{"formula": "α-cristobalite SiO2(101) surface with 4.9 single silanol groups per nm²", "case": "gain peak (mostly the O-H stretch of weakly hydrogen-bonded OH bonded to Si) in the infrared difference spectrum (after less before, reacting groups only, field normal to the surface, 20 cm-1 line width) of the step O-H* + Si(nPr)(OMe)3 → O-Si(OMe)3* + C3H8, in-plane cell area of 1.6 nm²", "xc": "r²SCAN+rVV10", "remark": "such values missed their lab check in r2SCAN+rVV10; the product may have lower forms", "band position (harmonic approximation) [cm-1]": 3725}